DFT results

| crystal | system | method | remark | result |
|---|---|---|---|---|
| H₂O₂ on fluorinated β-Ga₂O₃(010) (2.9 terminal F and 8.7 bridging F per nm²) | undissociated, 0.73 molecules/nm² | r2SCAN+rVV10 | the surface is metastable, as it has a lower form; a bond of the surface opens | shortest O(adsorbate)-Ga(surface) bond length 1.93 Å; minimum H-bond length, adsorbate O-H···F (H···acceptor distance) 1.40 Å; largest change in O–H bond distance upon adsorption 0.079 Å; largest O-O bond length change, adsorbed minus free molecule -0.004 Å |
| atomic O adsorbed on GaN(10-10), with one F on each top Ga and one H on each top N | adsorbate density 1.01 nm^-2 | r2SCAN+rVV10 | a bond of the surface opens | shortest O(adsorbate)-Ga(surface) bond length 1.80 Å; shortest O(adsorbate)-N(surface) bond length 1.43 Å |
| O* on GaAs(110) (1 OH per top-layer Ga, 1 H per top-layer As) | adsorbate density 0.74 nm^-2 | r2SCAN+rVV10 | the surface is metastable, as it has a lower form; at best metastable, as a reacted form is lower in r2SCAN+rVV10; a bond of the surface opens | shortest O(adsorbate)-Ga(surface) bond length 1.83 Å; shortest O(adsorbate)-As(surface) bond length 1.75 Å |